Calculated properties

When an O atom (neighbours Ga at 1.85 Å (which has 4 O), Ga at 1.87 Å (4 O), In at 2.25 Å (3 O); 2.93 Å from the defect) at an O vacancy holding one H (charge 0; as H on metal; the missing O was bonded to 2 In and 1 Zn; nearest metals In at 1.8 Å, In at 2.0 Å, In at 2.6 Å, Ga at 3.2 Å and Ga at 3.3 Å) in non-crystalline InGaZnO$_{4}$ formed by cooling at 270 kelvin per picosecond is calculated with DFT-r2SCAN (remark: not checked against measurements; a learned potential made the glass; this form is never the stable one in HSE06), the contact hyperfine parameter for O-17 is -73.3 MHz, the oxygen-17 principal hyperfine parameter A of smallest magnitude is -62.4 MHz, the ¹⁷O HFC tensor principal value of intermediate magnitude is -62.5 MHz and the principal ¹⁷O hyperfine coupling constant of largest magnitude is -95.2 MHz.